α-TeO2, Bi at the Te position
functional: r²SCAN
dNN(Bi–O) at q = +1: 2.16 Å
Bi dopant offset from the lattice site at q = +1: 0.47 Å
dNN(Bi–O) at q = -1: 2.14 Å
Bi dopant offset from the lattice site at q = -1: 0.25 Å